When MgIrAl (space group Fdd2) is calculated with r2SCAN, the formation energy is -0.58 eV per atom.
When tetragonal Hf3 Se1 (space group #82) is calculated with r2SCAN, the formation energy is -0.62 eV per atom.
When triclinic Fe2 Mn1 Se3 Te1 (space group #1) is calculated with HSE06, the calculated least direct gap is 1.70 eV.
When hexagonal Os3 Th7 (space group #186) is calculated with r2SCAN, the bulk modulus is 82 GPa.
We ran r2SCAN on hexagonal B2 Mn3 Sc1 (space group #191) and found that its formation energy is -0.36 eV per atom.
We ran r²SCAN+U+rVV10 on monoclinic Cl2 Cr1 Cs1 F1 (space group #9) and found that its volume is 24.2 Å³ per atom.
When rhombohedral F12 K1 Pr1 Zr2 (space group #166) is calculated with PBE, the volume is 23.0 Å³ per atom.
When MnFeSb (space group P4/nmm) is calculated with r²SCAN+rVV10, the largest atomic moment is 4.11 μB, the magnetisation is 0.00 T, the size of the spin polarisation at Fermi level is 0.0 % and the lead of parallel spins over the best other order is -50 meV per magnetic atom.